| Formula | Symmetry | Case | Functional | Remark | Result |
|---|---|---|---|---|---|
| rhombohedral ordered LiTa₀.₅Nb₀.₅O₃ | R3̄, #148 | +1% biaxial strain in the (0001) plane | HSE06@PBE | - | calculated smallest direct gap 4.880 eV |
| rhombohedral CsPbCl₃ | R3m, #160 | -0.5% biaxial strain in the (0001) plane | GW (G0W0@PBE) | - | calculated smallest direct gap 3.172 eV |
| tetragonal CsBrF | I4/mmm, #139 | -1.5% biaxial strain in the (001) plane | DFT-PBEsol | - | energy relative to the unstrained cell 1.929 meV/atom; mean in-plane stress, positive in tension -0.571 GPa |
| monoclinic HfSiC₂ | Cm, #8 | +4.5% shear strain between [010] and [100] | PET-OMAD-S (machine-learned potential) | - | energy relative to the unstrained cell 5.128 meV/atom; shear stress 2.737 GPa |
| monoclinic In₄Ga₂Sb₃As₃ | Cm, #8 | - | DFT-r2SCAN | doubtful: it includes the strain energy of another functional's geometry | formation energy -0.3 eV per atom |
| monoclinic ordered ZnS₀.₈₇₅Se₀.₁₂₅ | Pm, #6 | +3% uniaxial strain along [010] | Stillinger-Weber (force field) | - | volume 20 Å³ per atom |
| monoclinic CaMgZn₄As₄ | P2/m, #10 | +1.5% shear strain between [100] and [010] | DFT-PBE | doubtful: the gap is so narrow that the bands may be crossed or inverted | calculated band gap 0.1 eV |
| orthorhombic PdNiGe₂ | Pmn2₁, #31 | -1% uniaxial strain along [001] | PET-MAD-S 1.6 (machine-learned potential) | - | volume 15 Å³ per atom |
| YGaO3 | C2/m | - | DFT-PBE | - | volume 14 Å³ per atom |
| trigonal InScNP | P3m1, #156 | on the lattice of InScNAs | DFT-PBE | - | mean distance to the nearest neighbour 2.317 Å; mean distance from the P site to its 4 nearest neighbours 2.545 Å |
| orthorhombic Ba₂TiSnO₆ | Pmm2, #25 | +0.8% uniaxial strain along [001] | rigid-ion Morse (force field) | doubtful | volume 13 Å³ per atom |
| rhombohedral ordered In₀.₅Ga₀.₅As₀.₅Sb₀.₅ | R3m, #160 | -4.5% biaxial strain in the (0001) plane | DFT-PBE | - | volume 28 Å³ per atom |
| chalcopyrite CuGaSe₂ | - | -1.5% biaxial strain in the (001) plane | DFT-PBE | - | strain normal to the (001) plane 1.688 % |
| tetragonal CuS | P4₂/mmc, #131 | +1.6% uniaxial strain along [100] | DFT-PBEsol | doubtful | uniaxial stress, positive in tension 1.489 GPa |
| tetragonal Sr₂SnTiO₆ | P4/mmm, #123 | on the lattice of Ba2SnTiO6 | DFT-PBEsol | - | calculated smallest direct gap 2.246 eV |
| trigonal Pb₆S₃SeTe₂ | P3m1, #156 | - | DFT (LDA) | - | electron effective mass 0.22 electron masses |